Computed values

silicon(IV) oxide (P6₃22), +1.12% shear, axes [112̄0] and [11̄00]; r²SCAN; strain energy per atom 0.240 meV per atom; τ 0.510 GPa
BeCuAs (R3̄m); PBEsol; lowest optical-branch frequency at the BZ center (negative for an imaginary mode) 35.90 cm^-1
Mg₆Ag₂Pd (P3̄m1), constrained to the Mg₆Rh₂Pd lattice; r²SCAN+SOC; density of states N(E) averaged over approximately EF ± 0.2 eV 0.267 states/eV per atom
delafossite copper aluminum dioxide (R3̄m), +1.6% strain along the [112̄0] axis, no transverse cell relaxation; rigid-ion Morse (force field); strain energy per atom 2.166 meV per atom; stress along the uniaxial loading direction (positive for tension) 4.315 GPa